DFT results

| Compound | Symmetry | Case | Method | Complex binding energy (> 0 is attractive) for Nb$_{Hf}^{+1}$ + Si$_{Hf}^{+1}$ -> (Nb$_{Hf}$–Si$_{Hf}$)$^{+2}$ [eV] | Complex binding energy (> 0 is attractive) for Nb$_{Hf}^{+1}$ + Si$_{Hf}^{0}$ -> (Nb$_{Hf}$–Si$_{Hf}$)$^{+1}$ [eV] | Complex binding energy (> 0 is attractive) for Nb$_{Hf}^{0}$ + Si$_{Hf}^{0}$ -> (Nb$_{Hf}$–Si$_{Hf}$)$^{0}$ [eV] | Complex binding energy (> 0 is attractive) for Nb$_{Hf}^{-1}$ + Si$_{Hf}^{0}$ -> (Nb$_{Hf}$–Si$_{Hf}$)$^{-1}$ [eV] | Complex binding energy (> 0 is attractive) for Nb$_{Hf}^{-1}$ + Si$_{Hf}^{-1}$ -> (Nb$_{Hf}$–Si$_{Hf}$)$^{-2}$ [eV] |
|---|---|---|---|---|---|---|---|---|
| monoclinic HfO2 | P21/c | Nb on Hf's site next to Si on Hf's site | PBE0 | 0.15 | 0.38 | 0.06 | 0.17 | 0.01 |